First-principles data

Mo₂Al₃ (space group I4/mmm), -2.4% biaxial strain in the (001) plane; DFT (LDA); calculated Eg: 0.00 eV
C₆H₁₈N₈O₆Se₂ (space group P1̄); PBEsol+D3; calculated Eg: 2.51 eV
MnFe₁₄Si (space group Cmmm), +2.25% uniaxial strain along [100]; DFT-PBEsol; lattice parameter a: 5.685 Å; b-axis lattice constant: 7.795 Å; cell parameter along the c axis: 7.815 Å; calculated density: 8.293 g/cm³; average nearest-neighbor distance: 2.406 Å; minimum first-shell distance around Si: 2.412 Å
RhAl₂Cu₂ (space group P4/m), -0.5% biaxial strain in the (001) plane; DFT-PBEsol; N(E) within ~0.2 eV of EF: 0.409 states/eV per atom
BaSr₂S₃ (space group C2/m); TASK (remark: doubtful); electron effective mass m*: 0.44 m_0
MnCo₂In (space group Fm3̄m); DFT-r2SCAN; N(E) within ~0.2 eV of EF: 0.991 states/eV per atom; Fermi velocity averaged over the Fermi surface: 3.013 10⁵ m/s; near-EF spin polarization: -57.12 %; G_Hill: 68.79 GPa; aggregate Young's modulus Y (VRH): 173.6 GPa; C11: 172.1 GPa
GaAs₅ (space group Cc); optB88-vdW; cell volume per atom: 25.9 A^3/atom
W₂N (space group P4₂/mnm), on the lattice of Ti2N; DFT-r2SCAN; average nearest-neighbor distance: 1.975 Å; ⟨dNN⟩ (W site, 3-fold coordination): 2.085 Å
Pt₂Ni₂AgRu₃ (space group I4mm); DFT-PBEsol (remark: doubtful: it relaxed to a cell whose proportions differ from the given one's by over 8%); cell volume per atom: 13.4 A^3/atom
TlScF₆ (space group R3̄); WC (remark: doubtful: it includes the strain energy of another functional's geometry); enthalpy of formation: -2.83 eV/atom
Sc₃YN₂ (space group P6₃/mmc); PET-OMat-S (machine-learned potential); cell volume per atom: 16.9 A^3/atom
MgZnSe2 (space group Pmc21); DFT-HSE06; enthalpy of formation: -1.13 eV/atom
LaPt₂SbAs (space group P4/nmm); DFT-PBEsol; cell volume per atom: 20.9 A^3/atom
Mo₂WRu₄Co (space group C2/m), at 10 GPa; DFT-r2SCAN; lattice parameter a: 7.482 Å; b-axis lattice constant: 7.635 Å; cell parameter along the c axis: 5.322 Å; calculated density: 12.85 g/cm³; average nearest-neighbor distance: 2.661 Å; minimum first-shell distance around Ru: 2.661 Å
LaNiSnGe₂ (space group I4mm); SevenNet-l3i5 (machine-learned potential); C44: 14.83 GPa; polycrystalline Poisson's ratio ν (Hill average): 0.388; vL (polycrystal): 3.919 km/s; vt (polycrystal): 1.674 km/s; θD from the mean sound velocity: 203.8 K
BaRhO₆Br (space group P312); DFT-r2SCAN; calculated density: 5.270 g/cm³; lattice parameter a: 5.112 Å; cell parameter along the c axis: 5.794 Å; ⟨dNN⟩ (Ba site, 6-fold coordination): 2.647 Å
Ta₂FeIr₃ (space group Cmmm); PET-OMat-S (machine-learned potential); G_Hill: 126.8 GPa; aggregate Young's modulus Y (VRH): 329.5 GPa; polycrystalline Poisson's ratio ν (Hill average): 0.299; vL (polycrystal): 4.898 km/s; vt (polycrystal): 2.620 km/s; θD from the mean sound velocity: 354.1 K
LaAu (space group P6₃/mmc), on the lattice of LaPt; DFT-HSE06; calculated Eg: 0.00 eV
CrPd₅Cu₂ (space group I4/mmm), on the lattice of CrNi5Cu2; BEEF-vdW; N(E) within ~0.2 eV of EF: 0.671 states/eV per atom; near-EF spin polarization: 36.61 %; largest single-site spin moment (m_max): 2.342 μ_B
Pb₆ZnSTe₆ (space group R3m); WC; calculated Eg: 0.41 eV
Ta₄Si₃P (space group R3̄m); PET-MAD-S 1.6 (machine-learned potential); C44: 111.5 GPa; polycrystalline Poisson's ratio ν (Hill average): 0.324; vL (polycrystal): 4.822 km/s; vt (polycrystal): 2.459 km/s; θD from the mean sound velocity: 321.8 K
MnPb₄ (space group Fmmm), +1% biaxial strain in the (001) plane; DFT-PBEsol (remark: not the ground state); largest single-site spin moment (m_max): 3.427 μ_B; strain energy: 1.767 meV per atom; average in-plane stress (tensile positive): 1.091 GPa
CsIF₆ (space group R3̄); MS1; enthalpy of formation: -1.93 eV/atom
KCdGeO₃F (space group P6̄m2); vdW-DF (remark: doubtful); mh* (harmonic average over directions): 3.175 m_0